Gd/6H-SiC(000-1) by DFT (r2SCAN) => interfacial energy 0.92 J/m²
Pd5B2/AlGaAs2(001) by DFT (r2SCAN) => interfacial energy 0.62 J/m²
Ti2Pd3 on 4H-SiC(0001) by DFT (r2SCAN) => interfacial energy 1.57 J/m²
PtGa2/CdZnTe2(001) by DFT (r2SCAN) => interfacial energy 0.69 J/m²
HfRh on O-terminated diamond(001) by DFT (r2SCAN) => interfacial energy -5.04 J/m²
Ti/AlGaN2(10-10) by DFT (r2SCAN) => interfacial energy -1.55 J/m²
LaCu2/Si(111) by DFT (r2SCAN) => interfacial energy -0.32 J/m²
Ni3Sb/6H-SiC(000-1) by DFT (r2SCAN) => interfacial energy 1.10 J/m²